Relaxed structures from a DFT study of the aqueous cleavage of the Si-Si bond of Si(OH)3-Si(SiH3)2GeH3 (a cluster model of SiGe) by HF; 3 further explicit waters

They can include metastable forms and fragments. Learned potentials proposed many of the starting structures.

The reactants' complex (1 F, 1 Ge, 19 H, 6 O and 4 Si atoms, singlet), relaxed in B3LYP-D4 in a continuum of water:
31
pbc="F F F"
O -0.655 1.591 -0.789
Si -0.848 1.028 0.749
O -1.214 2.239 1.815
O -2.174 0.067 0.849
Si 1.134 -0.046 1.369
Si 2.961 1.234 0.656
Si 1.145 -0.235 3.703
Ge 1.261 -2.229 0.386
F -2.998 -1.007 -1.472
O -1.135 -1.905 -2.587
O 0.624 0.019 -2.654
O -2.837 1.599 -2.33
H -1.475 1.726 -1.347
H -0.523 2.88 2.04
H -2.476 -0.401 0.036
H 4.243 0.642 1.123
H 2.869 2.623 1.181
H 2.989 1.294 -0.829
H 2.36 -0.953 4.171
H -0.05 -0.987 4.171
H 1.125 1.111 4.336
H 2.077 -3.176 1.292
H -0.146 -2.833 0.201
H 1.949 -2.174 -0.993
H -2.103 -1.454 -2.001
H -0.765 -2.629 -2.054
H -0.418 -1.185 -2.622
H 1.471 -0.292 -2.296
H 0.27 0.638 -1.971
H -3.079 0.675 -2.104
H -3.584 2.14 -2.029

The products' complex (1 F, 1 Ge, 19 H, 6 O and 4 Si atoms, singlet), relaxed in B3LYP-D4 in a continuum of water:
31
pbc="F F F"
O 3.611 0.66 -0.403
Si 2.469 1.794 -0.153
O 1.518 1.973 -1.447
O 1.677 1.531 1.23
Si -0.411 -1.277 -0.588
Si -2.428 -2.469 -0.665
Si 0.761 -1.539 -2.602
Ge 0.915 -2.087 1.233
F 3.365 3.129 0.01
O -0.939 2.917 -1.072
O -2.211 0.148 2.611
O -0.859 2.277 1.598
H 3.342 -0.271 -0.433
H 0.585 2.322 -1.345
H 0.734 1.824 1.37
H -3.26 -2.049 -1.825
H -2.154 -3.925 -0.789
H -3.216 -2.244 0.577
H 0.132 -0.749 -3.693
H 0.757 -2.973 -3
H 2.175 -1.105 -2.456
H 0.403 -1.544 2.584
H 2.395 -1.682 1.081
H 0.849 -3.629 1.283
H -1.385 1.516 1.957
H -0.715 0.16 -0.377
H -1.599 2.38 -1.537
H -1.055 2.696 -0.116
H -1.576 -0.58 2.713
H -0.979 3.005 2.227
H -2.899 -0.209 2.027

The reactants' complex (1 F, 1 Ge, 19 H, 6 O and 4 Si atoms, singlet), relaxed in B3LYP-D4 in a continuum of water:
31
pbc="F F F"
O -0.471 1.658 -0.686
Si -0.798 1.029 0.804
O -1.143 2.203 1.915
O -2.194 0.167 0.765
Si 1.051 -0.232 1.481
Si 3.022 0.931 0.987
Si 0.875 -0.547 3.795
Ge 1.058 -2.364 0.387
F -2.902 -0.761 -1.662
O -1.059 -1.639 -2.83
O 0.847 0.12 -2.552
O -2.571 1.897 -2.322
H -1.248 1.875 -1.278
H -0.421 2.775 2.218
H -2.455 -0.257 -0.084
H 4.212 0.211 1.512
H 2.996 2.29 1.591
H 3.176 1.076 -0.485
H 1.989 -1.392 4.301
H -0.409 -1.217 4.135
H 0.92 0.759 4.506
H -0.382 -2.853 0.139
H 1.793 -2.295 -0.967
H 1.779 -3.407 1.268
H -1.268 -1.713 -3.775
H -2.033 -1.187 -2.228
H -0.291 -0.979 -2.751
H 1.623 -0.294 -2.144
H 0.475 0.713 -1.857
H -3.297 2.459 -2.011
H -2.875 0.976 -2.171

An intermediate (1 F, 1 Ge, 19 H, 6 O and 4 Si atoms, singlet), relaxed in B3LYP-D4 in a continuum of water:
31
pbc="F F F"
O 0.264 1.788 0.975
Si 0.031 0.127 0.718
O 0.918 0.235 -0.847
O 1.23 -0.945 1.242
Si -1.921 -0.654 -0.349
Si -3.666 -1.105 1.14
Si -1.44 -2.597 -1.565
Ge -2.668 0.977 -1.937
F -0.762 0 2.281
O 2.685 2.998 0.614
O 3.29 0.931 -0.825
O 3.9 -1.055 0.719
H -0.152 2.102 1.792
H 0.47 0.775 -1.514
H 1.067 -1.266 2.14
H -4.887 -1.582 0.431
H -3.281 -2.158 2.119
H -4.044 0.115 1.906
H -0.47 -2.318 -2.658
H -0.843 -3.644 -0.689
H -2.663 -3.178 -2.184
H -3.261 2.217 -1.23
H -3.746 0.423 -2.895
H -1.477 1.459 -2.799
H 2.255 0.618 -0.887
H 1.788 2.621 0.81
H 3.129 3.068 1.473
H 3.703 0.215 -0.235
H 3.223 1.774 -0.26
H 4.386 -0.852 1.533
H 2.944 -1.089 0.982

An intermediate (1 F, 1 Ge, 19 H, 6 O and 4 Si atoms, singlet), relaxed in B3LYP-D4 in a continuum of water:
31
pbc="F F F"
O -0.413 2.773 2.521
Si -1.145 1.337 2.225
O -0.235 0.054 2.586
O -1.687 1.422 0.705
Si -0.541 -0.896 -1.398
Si -2.763 -1.647 -1.31
Si -0.017 -1.534 -3.593
Ge 0.475 -2.728 -0.209
F -2.427 1.218 3.185
O 1.656 1.356 -0.527
O 0.873 3.644 0.214
O 2.304 0.005 1.612
H -0.002 2.94 3.384
H 0.701 0.005 2.268
H -1.262 0.858 0.006
H -3.682 -0.778 -2.107
H -3.001 -3.039 -1.805
H -3.295 -1.622 0.087
H -0.688 -0.665 -4.607
H -0.383 -2.937 -3.961
H 1.447 -1.418 -3.871
H 0.33 -4.138 -0.852
H -0.084 -2.881 1.232
H 2.009 -2.535 -0.023
H 2.999 0.353 2.194
H 0.848 0.814 -0.838
H 1.987 0.876 0.303
H 1.333 2.309 -0.241
H 0.458 3.5 1.095
H 2.588 -0.891 1.361
H 1.62 4.245 0.366
